We ran DFT-PBEsol on neutral Va_Sc in L12 ScAl3 (supercell of 32 atoms) and found that its density of states N(E) averaged over approximately E_F ± 0.4 eV is 0.350 states/eV per atom.